Calculated properties

formula	symmetry	case	functional	remark	result
ordered InAs0.25P0.75	P-43m	K at an interstitial site (K(i)), atomically ordered alloy, growth limit most favourable to defect formation, potassium chemical potential of -0.99 eV measured from the element	r2SCAN+rVV10 with HSE06 band edges + a hydrogenic model with r2SCAN's band mass	a lower state may be missing; not checked against measurements	formation energy with Fermi level at valence band top (charge 0) 2.61 eV
near-interface H interstitial in Al2O3/Ge(001)	-	0.5 Å into the amorphous Al2O3 from interface 2, the lower (001) face of Ge against Al2O3, bonded to 1 O at charge +1, bonded to 1 O at charge -1	DFT (r2SCAN)	one site in one model; one charge is only metastable; the same calculation in HSE06 missed its lab check	transition level above valence band of Ge (+1/0) 1.44 eV
bare rutile GeO2(110)	-	ordered monolayer of the sulfonic acid C12H26O3S (R-SO3H → RSO3* + H*, R = dodecyl, H* on a surface anion)	r2SCAN+rVV10 on rev-vdW-DF2 geometries	not checked against measurements; sensitive to the slab's thickness; a small difference, which magnifies errors	reaction energy per added molecule (on going from 2.80 to 3.74 per nm², negative if favourable) -2.3 eV
amorphous In-Zn oxide (In:Zn = 1:3)	-	O atom (bonded to 1 In and 3 Zn; 3.37 Å from the defect) at interstitial H (charge -1; as a hydroxyl; nearest metals Zn at 2.4 Å, Zn at 2.4 Å, Zn at 2.7 Å, Zn at 2.8 Å and Zn at 2.9 Å)	HSE06 on r2SCAN geometries	such values missed their lab check; a learned potential made the glass; it may ionize in a larger cell; metals trap two of the electrons, and in HSE06 such forms are almost never as stable as charge +1; includes a lasting rearrangement of the glass	quadrupole coupling C_Q of ¹⁷O -3.23 MHz